Computed values

| formula | space group | case | method | energy relative to the unstrained cell [meV/atom] | mean in-plane stress, positive in tension [GPa] |
|---|---|---|---|---|---|
| Al4As3Sb | R3m | (0001) plane strained biaxially by -1% | GFN1-xTB (tight binding) | 1.796 | -1.295 |
| ScZnInO4 | R3m | (11-20) plane strained biaxially by +1.5% | MACE-MPA-0 (machine-learned potential) | 3.584 | 2.933 |